DFT results

Compound & Space group & System & Method & Remark & Result & experiment \\
\hline
RuZrNi$_{2}$Cl$_{12}$ & P2/c & - & r2SCAN+U+rVV10 & - & theoretical E$_{g}$ 0.31 eV & - \\
AlBe$_{5}$Ni$_{12}$Si$_{6}$ & P3 & - & r²SCAN & - & shear modulus μ 109 GPa; Young's modulus of elasticity 277 GPa & - \\
Re$_{3}$HSe$_{4}$ & P$\bar{1}$ & - & r2SCAN+rVV10 & - & shear modulus μ 21 GPa; Young's modulus of elasticity 53 GPa & - \\
CoGaSn$_2$Sb$_3$ (cobalt gallium tin antimonide) & P-1 & - & r2SCAN+rVV10 & - & formation enthalpy 0.03 eV atom⁻¹ & - \\
SnPbCs$_{2}$ & C2/c & start: r²SCAN & G0W0@r2SCAN & - & min. E$_{g}$^dir (G0W0, r2SCAN start) 1.86 eV; energy difference between the lowest direct and fundamental quasiparticle gaps (G₀W₀, r²SCAN starting point) 0.13 eV & - \\
ZnGe$_{2}$(NH$_{3}$)$_{2}$(CH$_{3}$)$_{2}$SeS$_{3}$ & P1 & - & HSE & - & magnetic moment 0.00 μB per atom & - \\
RuGa$_{2}$OS$_{2}$ & I4/mmm & - & r2SCAN+rVV10 & - & theoretical E$_{g}$ 0.00 eV & - \\
PtZr$_{3}$B$_{3}$ & Cmmm & - & r²SCAN & - & mass density 8.79 g/cm³; formation energy ΔE$_{cp}$ relative to the most competing phases 67 meV atom⁻¹; cohesive energy per atom 6.87 eV atom⁻¹; total density of states (TDOS) at E$_{F}$ 0.30 per eV per atom & - \\
Mn$_{13}$O$_{24}$P$_{2}$ & I$\bar{4}$c2 & - & r2SCAN+U & - & atomic volume 10.7 Å3/atom & - \\
TaSc$_{2}$MgS$_{6}$ & Imma & - & r2SCAN+rVV10 & - & atomic volume 21.1 Å3/atom & - \\
VNb$_{2}$O$_{5}$ & C2/c & - & r2SCAN+U & - & mass density 5.61 g/cm³; formation energy ΔE$_{cp}$ relative to the most competing phases 98 meV atom⁻¹ & - \\
Fe$_{2}$O$_{5}$P & I4$_{1}$/amd & - & r2SCAN+U & - & magnetic moment 0.00 μB per atom & - \\
Al$_{2}$Ge$_{3}$N$_{4}$ & P2$_{1}$/m & - & r²SCAN & - & magnetic moment 0.00 μB per atom & - \\
Co2PdPtGe2 & P21/m & - & r²SCAN & - & formation enthalpy -0.19 eV atom⁻¹ & - \\
TiCrGe & P-62m & - & GGA-PBEsol & - & magnetic moment 0.38 μB per atom & - \\
YCrO3 & R3c & - & r2SCAN+U & - & mass density 5.65 g/cm³; formation energy ΔE$_{cp}$ relative to the most competing phases 56 meV atom⁻¹ & YCrO3 (Pnma): density = 5780 kg/m³ \\
GaZn$_{2}$LiSe$_{4}$ & I$\bar{4}$2m & (102)-oriented surface & r2SCAN+rVV10 & - & E$_{surf}$ 0.57 J/m² & - \\
HfVZn2 & Imm2 & - & r²SCAN & - & maximum atomic magnetic moment μ$_{max}$ 2.40 μB; saturation magnetization 0.00 T; absolute value of the spin polarization at E$_{F}$ 1 %; ferromagnetic stabilization energy relative to the lowest competing magnetic order -72 meV per magnetic atom & - \\
Mg3MoO6 & R3 & - & HSE & - & theoretical E$_{g}$ 3.85 eV & - \\
Re$_{2}$WIrCu$_{2}$S$_{8}$ & I$\bar{4}$2m & (101)-oriented surface & r²SCAN & may be polar & E$_{surf}$ 1.00 J/m² & - \\
MgMnTa2Se6 & P3 & - & r2SCAN+rVV10 & - & mass density 6.98 g/cm³; formation energy ΔE$_{cp}$ relative to the most competing phases 50 meV atom⁻¹; cohesive energy per atom 4.81 eV atom⁻¹; total density of states (TDOS) at E$_{F}$ 0.27 per eV per atom & - \\
TiCrPt$_{2}$O$_{6}$ & Pm & - & r2SCAN+U & - & formation enthalpy -1.76 eV atom⁻¹ & - \\
Mn$_{2}$BaSbP & I4mm & - & r2SCANh & - & atomic volume 25.2 Å3/atom & - \\
MnHfSi & Pnma & (210)-oriented surface & r²SCAN & - & E$_{surf}$ 1.98 J/m² & - \\
Au$_{2}$O$_{2}$F$_{6}$ & C2 & - & r2SCAN+rVV10 & - & mass density 5.87 g/cm³; formation energy ΔE$_{cp}$ relative to the most competing phases 19 meV atom⁻¹; cohesive energy per atom 2.78 eV atom⁻¹ & - \\
Mg$_{3}$Y$_{2}$P$_{4}$ & P2/m & - & r2SCAN+rVV10 & - & magnetic moment 0.00 μB per atom & - \\
Pd$_{3}$MnLi$_{2}$ & R$\bar{3}$m & - & r²SCAN & - & formation enthalpy -0.37 eV atom⁻¹ & - \\
CmCoSi & Pnma & - & r²SCAN & - & formation enthalpy -0.54 eV atom⁻¹ & - \\
Sc$_{2}$PtS$_{4}$ & P4/ncc & - & r2SCAN+rVV10 & - & magnetic moment 0.00 μB per atom & - \\
K4MnCl6 & R-3c & (12-32) surface & r2SCAN+U+rVV10 & - & E$_{surf}$ 0.33 J/m² & - \\
Na2BeS2 & Ibam & - & r2SCAN+rVV10 & - & magnetic moment 0.00 μB per atom & - \\
Cr6Co3NiSi2C2 & R-3m & - & r²SCAN & - & maximum atomic magnetic moment μ$_{max}$ 1.76 μB; saturation magnetization 0.00 T; absolute value of the spin polarization at E$_{F}$ 0.00 %; ferromagnetic stabilization energy relative to the lowest competing magnetic order -46 meV per magnetic atom & - \\